## V2O3(SeO4)2 (C2/c), positive charge carriers (holes)
r2SCAN with spin–orbit coupling results
S (600 K, doping 1e+18 cm⁻³): 779 μV K⁻¹
S (600 K, doping 1e+19 cm⁻³): 581 μV K⁻¹
S (600 K, doping 1e+20 cm⁻³): 382 μV K⁻¹
S (600 K, doping 1e+21 cm⁻³): 185 μV K⁻¹

## SrMgNiH4 (P213), electrons
HSE06 with spin–orbit coupling results
S (600 K, doping 1e+18 cm⁻³): -766 μV K⁻¹
S (600 K, doping 1e+19 cm⁻³): -568 μV K⁻¹
S (600 K, doping 1e+20 cm⁻³): -370 μV K⁻¹
S (600 K, doping 1e+21 cm⁻³): -174 μV K⁻¹

## MgGeN2 (I-42d), positive charge carriers (holes)
HSE06 with spin–orbit coupling results
S (600 K, doping 1e+18 cm⁻³): 743 μV K⁻¹
S (600 K, doping 1e+19 cm⁻³): 545 μV K⁻¹
S (600 K, doping 1e+20 cm⁻³): 354 μV K⁻¹
S (600 K, doping 1e+21 cm⁻³): 188 μV K⁻¹

## dolomite-type SrSn(BO3)2, conduction electrons
r2SCAN with spin–orbit coupling results
S (600 K, doping 1e+18 cm⁻³): -536 μV K⁻¹
S (600 K, doping 1e+19 cm⁻³): -339 μV K⁻¹
S (600 K, doping 1e+20 cm⁻³): -159 μV K⁻¹
S (600 K, doping 1e+21 cm⁻³): -53 μV K⁻¹

## Sr2InTaO6 (C2/m), positive charge carriers (holes)
r2SCAN with spin–orbit coupling results
S (600 K, doping 1e+18 cm⁻³): 833 μV K⁻¹
S (600 K, doping 1e+19 cm⁻³): 635 μV K⁻¹
S (600 K, doping 1e+20 cm⁻³): 437 μV K⁻¹
S (600 K, doping 1e+21 cm⁻³): 242 μV K⁻¹

## BiScTeO6 (P-31c), conduction electrons
HSE06 with spin–orbit coupling results
S (600 K, doping 1e+18 cm⁻³): -565 μV K⁻¹
S (600 K, doping 1e+19 cm⁻³): -371 μV K⁻¹
S (600 K, doping 1e+20 cm⁻³): -209 μV K⁻¹
S (600 K, doping 1e+21 cm⁻³): -100 μV K⁻¹

## CuIn3P2S2 (P-4m2), positive charge carriers (holes)
HSE06 with spin–orbit coupling results
S (600 K, doping 1e+18 cm⁻³): 680 μV K⁻¹
S (600 K, doping 1e+19 cm⁻³): 482 μV K⁻¹
S (600 K, doping 1e+20 cm⁻³): 288 μV K⁻¹
S (600 K, doping 1e+21 cm⁻³): 105 μV K⁻¹

## Zn2SnGeN4 (I-4), positive charge carriers (holes)
HSE06 with spin–orbit coupling results
S (600 K, doping 1e+18 cm⁻³): 737 μV K⁻¹
S (600 K, doping 1e+19 cm⁻³): 539 μV K⁻¹
S (600 K, doping 1e+20 cm⁻³): 342 μV K⁻¹
S (600 K, doping 1e+21 cm⁻³): 158 μV K⁻¹

## BaBiO2Cl (Cmcm), electrons
HSE06 with spin–orbit coupling results
S (600 K, doping 1e+18 cm⁻³): -672 μV K⁻¹
S (600 K, doping 1e+19 cm⁻³): -474 μV K⁻¹
S (600 K, doping 1e+20 cm⁻³): -278 μV K⁻¹
S (600 K, doping 1e+21 cm⁻³): -98 μV K⁻¹

## In2TeO6 (P321), electrons
r2SCAN with spin–orbit coupling results
S (600 K, doping 1e+18 cm⁻³): -402 μV K⁻¹
S (600 K, doping 1e+19 cm⁻³): -212 μV K⁻¹
S (600 K, doping 1e+20 cm⁻³): -70 μV K⁻¹

## Zr3Pt4Sb4 (I-42m), holes
r2SCAN with spin–orbit coupling results
remark: The undoped crystal's own electrons and holes change the coefficient by 10 μV/K or more up to 10¹⁸ per cm³ at 900 K, and the second set's often at heavier doping and lower temperature too. Those values hang on the gap, and on giving electrons and holes the same relaxation time. HSE06 gives these bands a gap of 1.31 eV
S (600 K, doping 1e+18 cm⁻³): 660 μV K⁻¹
S (600 K, doping 1e+19 cm⁻³): 463 μV K⁻¹
S (600 K, doping 1e+20 cm⁻³): 274 μV K⁻¹
S (600 K, doping 1e+21 cm⁻³): 110 μV K⁻¹

## ordered inverse spinel Mg2TiO4, positive charge carriers (holes)
HSE06 with spin–orbit coupling results
S (600 K, doping 1e+18 cm⁻³): 832 μV K⁻¹
S (600 K, doping 1e+19 cm⁻³): 633 μV K⁻¹
S (600 K, doping 1e+20 cm⁻³): 435 μV K⁻¹
S (600 K, doping 1e+21 cm⁻³): 238 μV K⁻¹